{"formula": "PtAlSi", "sg": "P4/nmm", "case": "at the lattice parameters of PtGaSi", "xc": "MS2", "density of states within about 0.2 eV of the Fermi level [states/eV per atom]": 0.356}
{"formula": "Hf2O", "sg": "P-3m1", "xc": "HSE06", "density of states within about 0.2 eV of the Fermi level [states/eV per atom]": 0.186, "mean Fermi velocity [10⁵ m/s]": 7.894}
{"formula": "TiCo2In", "sg": "Fm-3m", "case": "on the lattice of HfCo2In", "xc": "PBEsol+SOC", "density of states within about 0.2 eV of the Fermi level [states/eV per atom]": 0.491, "largest spin moment on one atom [μB]": 0.734, "largest orbital moment on one atom, in size [μB]": 0.031}
{"formula": "ScCu4Cd", "sg": "F-43m", "case": "under biaxial strain of -2.4% in the (110) plane", "xc": "optPBE-vdW", "density of states within about 0.2 eV of the Fermi level [states/eV per atom]": 0.497, "energy relative to the unstrained cell [meV/atom]": 11.14, "mean in-plane stress, positive in tension [GPa]": -5.015}
{"formula": "Au2In", "sg": "I4/mcm", "xc": "PBEsol", "density of states within about 0.2 eV of the Fermi level [states/eV per atom]": 0.288, "shear modulus (Hill average) [GPa]": 32.15, "Young's modulus (Hill average) [GPa]": 87.58, "elastic constant C11 [GPa]": 170.5, "elastic constant C12 [GPa]": 104.8, "elastic constant C13 [GPa]": 79.37}
{"formula": "CsHgSb", "sg": "R3m", "xc": "r2SCAN", "density of states within about 0.2 eV of the Fermi level [states/eV per atom]": 0.064}
{"formula": "WNi3", "sg": "Pm-3n", "xc": "MS1", "density of states within about 0.2 eV of the Fermi level [states/eV per atom]": 0.271}
{"formula": "ZrNb2C", "sg": "Cmmm", "xc": "SG4", "density of states within about 0.2 eV of the Fermi level [states/eV per atom]": 0.593, "mean Fermi velocity [10⁵ m/s]": 3.262}
{"formula": "VMo5Ge2", "sg": "P-4m2", "xc": "HSE06", "density of states within about 0.2 eV of the Fermi level [states/eV per atom]": 0.392}
{"formula": "Mo5Ru3", "sg": "P4/mmm", "case": "on the lattice of Ta5Ru3", "xc": "PBEsol", "density of states within about 0.2 eV of the Fermi level [states/eV per atom]": 1.452}
{"formula": "ScHfO2", "sg": "P63/mmc", "case": "on the lattice of ScHfN2", "xc": "r2SCAN", "density of states within about 0.2 eV of the Fermi level [states/eV per atom]": 0.429}
{"formula": "CaZnSi2", "sg": "R-3m", "xc": "PBEsol", "remark": "doubtful", "density of states within about 0.2 eV of the Fermi level [states/eV per atom]": 0.382}
{"formula": "TaSi", "sg": "I41md", "xc": "PBEsol+SOC", "density of states within about 0.2 eV of the Fermi level [states/eV per atom]": 0.792, "mean Fermi velocity [10⁵ m/s]": 2.390}
{"formula": "HfNb2Se6", "sg": "P-31m", "xc": "rVV10", "density of states within about 0.2 eV of the Fermi level [states/eV per atom]": 0.574, "shear modulus (Hill average) [GPa]": 25.47, "Young's modulus (Hill average) [GPa]": 63.19, "elastic constant C11 [GPa]": 113.7, "elastic constant C12 [GPa]": 27.06, "elastic constant C13 [GPa]": 15.12}
{"formula": "Pt4CuAl3", "sg": "P4/mmm", "case": "on the lattice of Ni4CuAl3", "xc": "LDA", "density of states within about 0.2 eV of the Fermi level [states/eV per atom]": 0.338}
{"formula": "Sb4GaPAs4", "sg": "R3m", "xc": "PBEsol", "density of states within about 0.2 eV of the Fermi level [states/eV per atom]": 0.223}
{"formula": "TiRuCN", "sg": "I-4m2", "xc": "PBEsol", "density of states within about 0.2 eV of the Fermi level [states/eV per atom]": 0.680}
{"formula": "BaAuIn2Ge", "sg": "I4mm", "xc": "r2SCAN", "density of states within about 0.2 eV of the Fermi level [states/eV per atom]": 0.307, "Drude plasma energy (mean over directions) [eV]": 4.337, "Drude plasma energy (in the basal plane) [eV]": 4.969, "Drude plasma energy (along c) [eV]": 2.650, "resistivity times mean free path, ρλ (mean over directions) [10⁻¹⁶ Ω m²]": 22.33, "resistivity times mean free path, ρλ (in the basal plane) [10⁻¹⁶ Ω m²]": 17.29}
{"formula": "Hf2MnRh", "sg": "P4/mmm", "case": "uniaxial strain ε = +1.6% along [110]", "xc": "r2SCAN", "density of states within about 0.2 eV of the Fermi level [states/eV per atom]": 0.264, "energy relative to the unstrained cell [meV/atom]": 2.620, "uniaxial stress, positive in tension [GPa]": 3.283}
{"formula": "Sc2PdAg", "sg": "P4/mmm", "xc": "HSE06", "density of states within about 0.2 eV of the Fermi level [states/eV per atom]": 0.574, "mean Fermi velocity [10⁵ m/s]": 6.445, "shear modulus (Hill average) [GPa]": 36.72, "Young's modulus (Hill average) [GPa]": 97.84, "elastic constant C11 [GPa]": 147.6, "elastic constant C12 [GPa]": 73.21}
{"formula": "Ga3AlP2Sb2", "sg": "P3m1", "case": "uniaxial strain ε = +2% along [11-20]", "xc": "PBEsol", "density of states within about 0.2 eV of the Fermi level [states/eV per atom]": 0.054, "energy relative to the unstrained cell [meV/atom]": 2.691, "uniaxial stress, positive in tension [GPa]": 1.759}
{"formula": "titanium monoselenide", "sg": "P6_3/mmc", "case": "uniaxial strain ε = -0.5% along [0001]", "xc": "PBEsol+D3(BJ)", "density of states within about 0.2 eV of the Fermi level [states/eV per atom]": 0.511, "mean Fermi velocity [10⁵ m/s]": 2.567, "energy relative to the unstrained cell [meV/atom]": 0.272, "uniaxial stress, positive in tension [GPa]": -1.124}
{"formula": "CrCu3", "sg": "Pm-3m", "xc": "rMGGAC", "remark": "not the ground state", "density of states within about 0.2 eV of the Fermi level [states/eV per atom]": 0.398, "mean Fermi velocity [10⁵ m/s]": 5.582, "spin polarisation near the Fermi level [%]": -16.42, "largest spin moment on one atom [μB]": 3.752}
{"formula": "Mo2SiGe", "sg": "Cmmm", "xc": "HSE12", "density of states within about 0.2 eV of the Fermi level [states/eV per atom]": 0.603, "mean Fermi velocity [10⁵ m/s]": 7.011}
{"formula": "VNbP2", "sg": "P-3m1", "xc": "r2SCAN", "density of states within about 0.2 eV of the Fermi level [states/eV per atom]": 0.548, "mean Fermi velocity [10⁵ m/s]": 2.692, "Drude plasma energy (mean over directions) [eV]": 3.288, "Drude plasma energy (in the basal plane) [eV]": 3.299, "Drude plasma energy (along c) [eV]": 3.266, "resistivity times mean free path, ρλ (mean over directions) [10⁻¹⁶ Ω m²]": 15.73}
{"formula": "V2SiMoC4", "sg": "P3m1", "xc": "PBEsol", "density of states within about 0.2 eV of the Fermi level [states/eV per atom]": 0.524, "shear modulus (Hill average) [GPa]": 59.38, "Young's modulus (Hill average) [GPa]": 163.3, "elastic constant C11 [GPa]": 302.7, "elastic constant C12 [GPa]": 142.3, "elastic constant C13 [GPa]": 185.7}
{"formula": "Hf2ZrNbN4", "sg": "P-6m2", "xc": "AM05", "density of states within about 0.2 eV of the Fermi level [states/eV per atom]": 0.350}
{"formula": "NbRuCo2", "sg": "P4/mmm", "case": "+4.5% shear strain between [001] and [110]", "xc": "HSE06", "density of states within about 0.2 eV of the Fermi level [states/eV per atom]": 0.545, "mean Fermi velocity [10⁵ m/s]": 5.106, "energy relative to the unstrained cell [meV/atom]": 14.46, "shear stress [GPa]": 8.407}
{"formula": "Ta7Ir", "sg": "I4/mmm", "xc": "HSE03", "density of states within about 0.2 eV of the Fermi level [states/eV per atom]": 0.616}
{"formula": "Zr2TiSe6", "sg": "C2/m", "xc": "rVV10", "density of states within about 0.2 eV of the Fermi level [states/eV per atom]": 0.151, "shear modulus (Hill average) [GPa]": 21.84, "Young's modulus (Hill average) [GPa]": 54.42, "Poisson's ratio (Hill average)": 0.246}
{"formula": "TiTaSnSe6", "sg": "P3m1", "case": "at the lattice parameters of HfTaSnSe6", "xc": "HSE03", "density of states within about 0.2 eV of the Fermi level [states/eV per atom]": 0.300}
{"formula": "IrPt4", "sg": "I4/m", "case": "uniaxial strain ε = -1% along [110]", "xc": "PBEsol", "density of states within about 0.2 eV of the Fermi level [states/eV per atom]": 1.520, "energy relative to the unstrained cell [meV/atom]": 1.263, "uniaxial stress, positive in tension [GPa]": -2.738}